Calculated properties

PW91 run on orthorhombic FeB4 (Pnnm, no. 58) finished: density of states within about 0.2 eV of the Fermi level = 0.313 states/eV per atom
WC run on B2 NiAl (Pm-3m, no. 221), at 4.5 GPa finished: density of states within about 0.2 eV of the Fermi level = 0.405 states/eV per atom, mean Fermi velocity = 7.081 10⁵ m/s
DFT (PBE) run on orthorhombic ZrPb2O (Cmmm, no. 65) finished: density of states within about 0.2 eV of the Fermi level = 0.622 states/eV per atom
r2SCAN meta-GGA run on orthorhombic ordered Zr0.5Ti0.5Si0.5Ge0.5 (Pmm2, no. 25) finished: density of states within about 0.2 eV of the Fermi level = 0.440 states/eV per atom, mean Fermi velocity = 3.934 10⁵ m/s
DFT (PBE) run on CuCo2AlO4 (C2/m) finished: density of states within about 0.2 eV of the Fermi level = 0.347 states/eV per atom
DFT (PBE) run on Zr2PtNiSi4 (Pm), +1% biaxial strain in the (001) plane finished: density of states within about 0.2 eV of the Fermi level = 0.307 states/eV per atom, energy relative to the unstrained cell = 2.063 meV/atom, mean in-plane stress, positive in tension = 2.151 GPa
revTPSS run on trigonal Ge2BiGaSe5 (P3m1, no. 156) finished: density of states within about 0.2 eV of the Fermi level = 0.316 states/eV per atom
DFT (PBEsol) run on TiNbSi2 (Immm), +0.5% biaxial strain in the (001) plane finished: density of states within about 0.2 eV of the Fermi level = 0.479 states/eV per atom, mean Fermi velocity = 5.445 10⁵ m/s, energy relative to the unstrained cell = 0.390 meV/atom, mean in-plane stress, positive in tension = 0.903 GPa
revPBE run on monoclinic Ag3In3Bi2 (Pm, no. 6), -2% biaxial strain in the (001) plane finished: density of states within about 0.2 eV of the Fermi level = 0.388 states/eV per atom
DFT (PBE) run on trigonal PbGeCO (P3m1, no. 156) (remark: doubtful) finished: density of states within about 0.2 eV of the Fermi level = 0.152 states/eV per atom
r2SCAN+rVV10 run on hexagonal WNbS2Te2 (P-6m2, no. 187) finished: density of states within about 0.2 eV of the Fermi level = 0.652 states/eV per atom
DFT (PBEsol) run on hexagonal CaCuP (P63/mmc, no. 194), +3% uniaxial strain along [0001], other dimensions held finished: density of states within about 0.2 eV of the Fermi level = 0.191 states/eV per atom, energy relative to the unstrained cell = 5.066 meV/atom, uniaxial stress, positive in tension = 2.830 GPa
PBE+D3(BJ) run on WReS3Se (P3m1) finished: density of states within about 0.2 eV of the Fermi level = 0.464 states/eV per atom, spin polarisation near the Fermi level = 19.07 %, largest spin moment on one atom = 0.445 μB
r2SCAN+rVV10 run on InBPAs (R3m), on the lattice of GaBPAs finished: density of states within about 0.2 eV of the Fermi level = 0.181 states/eV per atom, mean Fermi velocity = 4.210 10⁵ m/s
LDA (VWN) run on rock-salt NdTe finished: density of states within about 0.2 eV of the Fermi level = 8.163 states/eV per atom, mean Fermi velocity = 0.322 10⁵ m/s, spin polarisation near the Fermi level = 96.63 %, largest spin moment on one atom = 3.541 μB; vs experiment: ordered moment 1.1 μB (cubic, for Nd, 4.2 K)
r2SCAN meta-GGA run on cubic TiCo (Pm-3m, no. 221) finished: density of states within about 0.2 eV of the Fermi level = 0.616 states/eV per atom, mean Fermi velocity = 4.107 10⁵ m/s, spin polarisation near the Fermi level = 65.82 %, largest spin moment on one atom = 1.379 μB
DFT (PBE) run on TiAl (P-6m2), +2% biaxial strain in the (0001) plane finished: density of states within about 0.2 eV of the Fermi level = 1.361 states/eV per atom, mean Fermi velocity = 2.800 10⁵ m/s, energy relative to the unstrained cell = 6.708 meV/atom, mean in-plane stress, positive in tension = 3.455 GPa
DFT (PBE) run on orthorhombic ordered Sn0.5Ge0.25Si0.25 (Pmm2, no. 25), -2.25% uniaxial strain along [100] (remark: doubtful) finished: density of states within about 0.2 eV of the Fermi level = 0.086 states/eV per atom
r2SCAN meta-GGA run on AuCu3-type LaPd3 finished: density of states within about 0.2 eV of the Fermi level = 0.230 states/eV per atom, mean Fermi velocity = 7.897 10⁵ m/s, shear modulus (Hill average) = 48.78 GPa, Young's modulus (Hill average) = 128.8 GPa, elastic constant C11 = 181.0 GPa, elastic constant C12 = 88.90 GPa
DFT (PBEsol) run on W5Ni (Cmmm), at 7.5 GPa finished: density of states within about 0.2 eV of the Fermi level = 0.782 states/eV per atom
PW91 run on CuS (P42/mmc) finished: density of states within about 0.2 eV of the Fermi level = 0.385 states/eV per atom, mean Fermi velocity = 6.289 10⁵ m/s
DFT (PBEsol) run on Au2Si (P63/mmc) finished: density of states within about 0.2 eV of the Fermi level = 0.272 states/eV per atom
DFT-LDA run on VTe2, free-standing 2D crystal (remark: doubtful) finished: density of states within about 0.2 eV of the Fermi level = 0.902 states/eV per atom, spin polarisation near the Fermi level = -10.39 %
DFT-LDA run on tetragonal SnCu (P4/nmm, no. 129) finished: density of states within about 0.2 eV of the Fermi level = 0.403 states/eV per atom, mean Fermi velocity = 9.360 10⁵ m/s
r2SCAN meta-GGA run on C54 TiSi2 (Fddd, no. 70) finished: density of states within about 0.2 eV of the Fermi level = 0.334 states/eV per atom
DFT (PBE) run on orthorhombic Co3Cu3Sn2 (Pmm2, no. 25), +2.4% uniaxial strain along [100] finished: density of states within about 0.2 eV of the Fermi level = 0.980 states/eV per atom, spin polarisation near the Fermi level = -54.70 %, largest spin moment on one atom = 1.210 μB
GFN1-xTB (tight binding) run on orthorhombic AlB3As4 (Pmm2, no. 25) (remark: doubtful: it relaxed to a cell whose proportions differ from the given one's by over 8%) finished: density of states within about 0.2 eV of the Fermi level = 0.146 states/eV per atom
r2SCAN+rVV10 run on tetragonal ordered Sn0.25Ge0.75 (P-4m2, no. 115) finished: density of states within about 0.2 eV of the Fermi level = 0.026 states/eV per atom, shear modulus (Hill average) = 42.42 GPa, Young's modulus (Hill average) = 104.1 GPa, elastic constant C11 = 124.7 GPa, elastic constant C12 = 21.97 GPa, elastic constant C13 = 42.90 GPa
DFT (PBEsol) run on monoclinic ordered Hf0.75Zr0.25N (C2/m, no. 12), -1% uniaxial strain along [001] finished: density of states within about 0.2 eV of the Fermi level = 0.296 states/eV per atom, energy relative to the unstrained cell = 1.335 meV/atom, uniaxial stress, positive in tension = -3.771 GPa
AM05 run on tetragonal K2IrMoO6 (P4/mmm, no. 123) finished: density of states within about 0.2 eV of the Fermi level = 0.414 states/eV per atom, spin polarisation near the Fermi level = 11.58 %, largest spin moment on one atom = 0.419 μB
LDA (VWN) run on cubic PdAuAgIn (F-43m, no. 216), -1.5% biaxial strain in the (111) plane finished: density of states within about 0.2 eV of the Fermi level = 0.308 states/eV per atom, mean Fermi velocity = 11.83 10⁵ m/s
DFT (PBE) run on rhombohedral ordered CdSe0.5Te0.5 (R-3m, no. 166) finished: density of states within about 0.2 eV of the Fermi level = 0.311 states/eV per atom, mean Fermi velocity = 4.515 10⁵ m/s